DFT results

Task: estimate the PBEsol on HSE06 geometries result for a defect pair of a vanadium dopant on a Si site and a B dopant on a C site in 4H-silicon carbide (4H host, -1 charge state, spin-1/2 center at quasi-cubic C and Si sites, symmetry close to Cs) (remark: a mean over unlike nuclei or directions; sensitive to the k-mesh).
Answer: total spin population on the B atoms -0.02 electrons, total spin population on the C atoms 0.04 electrons, total spin population on the Si atoms 0.13 electrons and total spin population on the V atoms 0.85 electrons

Task: estimate the DFT-HSE06 result for the N_{B}–N_{B} center in hexagonal boron nitride (q = -1, S = 1/2, approximately C1 symmetry, experimental lattice) (remark: a lower, rearranged state exists).
Answer: total spin population on the B atoms 0.13 electrons and total spin population on the N atoms 0.87 electrons

Task: estimate the PBEsol on HSE06 geometries result for B on Ga's site next to interstitial Be in wurtzite GaN (P63mc) (charge +1, spin 1/2, about Cs symmetry) (remark: this charge is never the stable one).
Answer: total spin population on the B atoms 0.42 electrons, total spin population on the Be atoms 0.02 electrons, total spin population on the Ga atoms 0.21 electrons and total spin population on the N atoms 0.34 electrons

Task: estimate the DFT-HSE06 result for the N_{O}–B_{Si} center in disilicon dinitride oxide (Si₂N₂O) (Cmc2₁, orthorhombic) (net charge 0, spin quantum number 1, approx. C1 local symmetry).
Answer: total spin population on the B atoms -0.03 electrons, total spin population on the N atoms 1.98 electrons, total spin population on the O atoms 0.02 electrons and total spin population on the Si atoms 0.02 electrons

Task: estimate the PBEsol on HSE06 geometries result for the Zr_{Si}–B_{Si} center in α-quartz silicon dioxide (P3₂21, trigonal) (charge state 0, total spin 1/2, approximate point group C1).
Answer: total spin population on the B atoms -0.01 electrons, total spin population on the O atoms 1.00 electrons, total spin population on the Si atoms 0.00 electrons and total spin population on the Zr atoms 0.01 electrons

Task: estimate the DFT-HSE06 result for the O_{C}–B_{C} center in diamond (carbon) (charge state 0, total spin 1/2, point group approx. Cs).
Answer: total spin population on the B atoms 0.00 electrons, total spin population on the C atoms 0.91 electrons and total spin population on the O atoms 0.09 electrons